a-InGaZnO4 at a low density of 4.75 g/cm³, Ga atom (neighbours O at 1.80, 1.80, 1.86 and 1.97 Å; nearest metal Zn at 2.96 Å; 2.42 Å from the defect) at interstitial H (charge +1; as a hydroxyl; nearest metals Ga at 2.4 Å, In at 2.6 Å, Zn at 2.8 Å, Ga at 3.2 Å and Zn at 3.3 Å) by r²SCAN (remark: not checked against measurements; a learned potential made the glass; without the cell's charged background, about 0.2 eV higher per unit of positive charge; with the core hole its sign may differ) => initial-state Ga 1s binding-energy shift (relative to its element's mean in the defect-free film) 0.25 eV, initial-state Ga 1s binding-energy shift (relative to the same atom without the defect) 0.81 eV